Computed values

Within HSE06 hybrid DFT, RuCdTe$_4$ (space group P2/m, #10) is found to have a calculated E$_g$ of 0.00 eV.
Cs3RbCu4(SO4)8 (space group P-1) was studied in r2SCAN+U, where its highest magnetic moment on any atom equals 1.02 Bohr magnetons, its μ_0M_s equals 0.00 T and its magnetic energy difference ΔE = E$_{other}$ − E$_{FM}$ (lowest-energy other order) equals -15 meV per magnetic atom.
TiTe$_7$Se$_8$O$_{32}$ (space group P1, #1) was studied in DD-r2SCANH with spin-orbit coupling, where its calculated E$_g$ equals 4.93 eV.
MoBaN$_2$ (space group P4/nmm, #129) (spin polarization neglected) was studied in r2SCAN meta-GGA, where its ΔE$_f$ equals -0.64 eV atom⁻¹.